First-principles data

According to rev-vdW-DF2, adsorbed H atom on the Si-terminated (112) surface of tetragonal MoSi2 carrying 6.5 preadsorbed CH3 per nm² (surface cell area 1.24 nm²) (remark: the surface itself rearranges; an adsorbed state may be short-lived; the layer has a lower arrangement that the search missed; may include a further rebuilding of the surface) has a d_min(H–Mo), adsorbate H to surface Mo of 1.74 Å.